First-principles data

[hybrid DFT (HSE06)] AgNpO6Rh [#163]: calculated smallest direct band-gap energy Eg,dir = 0.11 eV
[hybrid DFT (HSE06)] TcPoF6 [C2/m]: calculated smallest direct band-gap energy Eg,dir = 2.00 eV
[hybrid DFT (HSE06)] TlLaSiSe4 [P21]: calculated smallest direct band-gap energy Eg,dir = 2.82 eV, calculated Eg (with SOC) = 2.60 eV, calculated direct band gap with SOC = 2.71 eV
[hybrid DFT (HSE06)] Cs3NbPo4 [#217]: calculated smallest direct band-gap energy Eg,dir = 1.68 eV, calculated Eg (with SOC) = 1.18 eV, calculated direct band gap with SOC = 1.18 eV
[hybrid DFT (HSE06)] BrFOPb2 [#67]: calculated smallest direct band-gap energy Eg,dir = 3.56 eV, calculated Eg (with SOC) = 3.02 eV, calculated direct band gap with SOC = 3.38 eV
[hybrid DFT (HSE06)] LiCa2NS [P4/mmm]: calculated smallest direct band-gap energy Eg,dir = 2.09 eV, calculated Eg (with SOC) = 2.09 eV
[DFT (r2SCAN)] C2MgO6Pb [#148]: calculated smallest direct band-gap energy Eg,dir = 4.99 eV, calculated Eg (with SOC) = 4.22 eV
[DFT (r2SCAN)] CuH3Li2 [#15]: calculated smallest direct band-gap energy Eg,dir = 2.29 eV
[hybrid DFT (HSE06)] Cl2HY [#194]: calculated smallest direct band-gap energy Eg,dir = 5.36 eV, calculated Eg (with SOC) = 5.34 eV
[hybrid DFT (HSE06)] LaO6RhSb [#149]: calculated smallest direct band-gap energy Eg,dir = 1.79 eV
[r2SCAN+rVV10] Cl6GaKTl2 [#164]: calculated smallest direct band-gap energy Eg,dir = 3.95 eV, calculated Eg (with SOC) = 3.79 eV
[hybrid DFT (HSE06)] pyrite-type MgSe2: calculated smallest direct band-gap energy Eg,dir = 2.87 eV, calculated Eg (with SOC) = 2.63 eV
[hybrid DFT (HSE06)] B4FrH16Y [#88]: calculated smallest direct band-gap energy Eg,dir = 7.46 eV, calculated Eg (with SOC) = 7.43 eV, calculated direct band gap with SOC = 7.45 eV
[hybrid DFT (HSE06)] Li3O8P2V [#2]: calculated smallest direct band-gap energy Eg,dir = 3.45 eV
[r2SCAN+rVV10] C6H8BrN [#62]: calculated smallest direct band-gap energy Eg,dir = 3.04 eV
[hybrid DFT (HSE06)] CuF6KLi [#12]: calculated smallest direct band-gap energy Eg,dir = 1.06 eV
[hybrid DFT (HSE06)] SrAg2SiSe2S2 [C2]: calculated smallest direct band-gap energy Eg,dir = 1.78 eV, calculated Eg (with SOC) = 1.35 eV
[hybrid DFT (HSE06)] Cr2MoO8Pa [#5]: calculated smallest direct band-gap energy Eg,dir = 1.91 eV
[DFT (r2SCAN)] Ag3C6KMnN6 [#149]: calculated smallest direct band-gap energy Eg,dir = 1.97 eV
[hybrid DFT (HSE06)] MnNi2O24P6V3 [#1]: calculated smallest direct band-gap energy Eg,dir = 1.61 eV
[hybrid DFT (HSE06)] C8H8Br4 [#14]: calculated smallest direct band-gap energy Eg,dir = 4.47 eV, calculated Eg (with SOC) = 4.40 eV
[hybrid DFT (HSE06)] O6Ti2V [#136]: calculated smallest direct band-gap energy Eg,dir = 2.84 eV
[hybrid DFT (HSE06)] Hf4La8MgO20 [#6]: calculated smallest direct band-gap energy Eg,dir = 1.51 eV, calculated Eg (with SOC) = 1.50 eV, calculated direct band gap with SOC = 1.50 eV
[r2SCAN+rVV10] ZnGa2S4 [R-3m]: calculated smallest direct band-gap energy Eg,dir = 1.67 eV